{"compound": "Y3Cu3AlIn2", "space_group": "Amm2", "method": "mBEEF", "remark": "doubtful: it includes the strain energy of another functional's geometry", "formation energy referenced to the P-62m phases of YCuIn and YCuAl [meV/atom]": 0.629}